Within transition-state theory on r²SCAN+rVV10 (no better than guessing on published processes), the initial uptake of (benzene)(1,3-cyclohexadiene)ruthenium after the inhibitor (dimethylamino)trimethylsilane (100 Pa; a layer with a one-molecule gap in each cell wherever it stays) on Ru(0001) (clean) vs. a-SiO₂ (4.1 OH nm⁻²) (precursor at 10 Pa) (remark: this method missed its lab check on sticking probabilities; first steps on ideal surfaces, not a film's selectivity; one patch of a glass that a learned potential made; the limits are for a further step that takes 1 s or no time; the slab has a lower form; this approach missed its lab check on selectivity; uptake on Ru(0001) may be too high; uptake on SiO2 is rough) is found to have a lower limit of log10 r_uptake(Ru(0001)) − log10 r_uptake(SiO₂) at 150 °C of 14.1, a lower limit of log10 r_uptake(Ru(0001)) − log10 r_uptake(SiO₂) at 250 °C of 12.5, an upper limit of log10 of the uptake rate on Ru(0001) over that on SiO₂ at 150 °C of 19.7 and an upper limit of log10 of the uptake rate on Ru(0001) over that on SiO₂ at 250 °C of 19.6.